RPBE predicts that C at the 52.2° Σ75 (3 $\bar{4}$ 0)/(2 $\bar{1}$1 10) asymmetric GB in bcc Mo (putative ground state, 5.37 solutes/nm²) (remark: not checked against measurements) has an E$_{seg}$ relative to the most stable site in bulk Mo, averaged per solute atom (negative if bound) of -1.85 eV.